Simulation summary

Compound & Symmetry & Case & Functional & G_H [GPa] & Hill-averaged Young's modulus [GPa] & Elastic stiffness c11 [GPa] & Elastic stiffness c12 [GPa] & Elastic stiffness c13 [GPa] \\
\hline
LuOI & P4/nmm & on the lattice of NpOI & rVV10 & 18.37 & 44.10 & 97.22 & 10.83 & 7.31 \\